DFT results

According to r2SCAN on r2SCAN+rVV10 geometries, a surface Al atom (bonded to 3 N and F; 1.8 Å below the adsorbate-free surface's top heavy atom) beside intact adsorbed HNMe2 on AlN(0001) with a 3:4 ratio of adsorbed F to top-layer Al (adsorbed at a surface density of 1.00 × 10¹⁴ per cm²) (remark: the slab has an unscreened polarization field; a bond of the surface opens) has a Bader charge of Al (ground state) of 2.42 e and a Bader charge of Al (with the core hole, counting its charge) of 2.69 e.
At the DFT-r2SCAN level, trigonal Pd$_{2}$Al$_{3}$ in P$\bar{3}$m1 (D5₁₃ structure) shows a Bader charge of Al (on the site beside 5 Pd and 6 Al) of 1.72 e, a Bader charge of Pd (on the site beside 8 Al and 3 Pd) of -2.61 e and a Bader charge of Al (on the site beside 6 Pd and 6 Al) of 1.78 e.
According to DFT-r2SCAN, interstitial Al in IrSi in Pnma has a Bader charge of Al of 2.36 e, a magnetic moment of Al of 0 μB, a relaxation volume of 16.0 Å³, a shortest Al-Si distance of 2.32 Å and a shortest Al-Ir distance of 2.45 Å.
At the r2SCAN on r2SCAN+rVV10 geometries level, a surface Al atom (bonded to 9 Al, and to B of the adsorbate; 0.1 Å above the adsorbate-free surface's top heavy atom) beside the adsorbed product of the step BH3 → BH2* + H* on bare Al(111) surface (adsorbed at a surface density of 0.91 × 10¹⁴ per cm²) (remark: the product may have lower forms) shows a Bader charge of Al (ground state) of 0.73 e and a Bader charge of Al (with the core hole, counting its charge) of -0.90 e.
At the DFT-r2SCAN level, Al replacing Ta (Al$_\text{Ta}$) in hexagonal tantalum nitride (TaN) in P$\bar{6}$2m (energetically preferred site among the inequivalent ones) shows a Bader charge of Al of 2.34 e, a magnetic moment of Al of 0 μB, a relaxation volume of -2.3 Å³ and a shortest Al-N distance of 1.93 Å.
According to DFT-r2SCAN, the Al–Cl complex (Al$_\text{Si}$–Cl$_\text{C}$) in 4H-silicon carbide in P6$_{3}$mc (4H polytype, charge -2, on the C site with 4 Si at 1.88 to 1.90 Å and the Si site with 4 C at 1.88 to 1.89 Å, atom: Al with 3 C at 1.92 to 1.93 Å and 1 Cl at 2.23 Å, part of the defect) has a Bader charge of Al (ground state) of 2.29 e.
At the r2SCAN (VASP) level, Al solute atom at an Ag lattice site, coherent TB on (111), in cubic silver (Ag) in Fm$\bar{3}$m shows a Bader charge of Al (on the site nearest the fault plane) of 1.0 e, a shortest Al-Ag distance (on the site nearest the fault plane) of 2.873 Å, a displacement of Al off its site (on the site nearest the fault plane) of 0.00 Å, a Bader charge of Al (far from the fault) of 1.0 e, a shortest Al-Ag distance (far from the fault) of 2.874 Å and a displacement of Al off its site (far from the fault) of 0.00 Å.
According to DFT-r2SCAN, vacancy-assisted Al migration in cubic gold (Au) in Fm$\bar{3}$m (on the Au sublattice, in a pair with one Au vacancy) has a Bader charge of Al (at the transition state) of 1.98 e, a magnetic moment of Al (at the transition state) of 0 μB, a relaxation volume (at the transition state) of -6.2 Å³ and a shortest Al-Au distance (at the transition state) of 2.50 Å.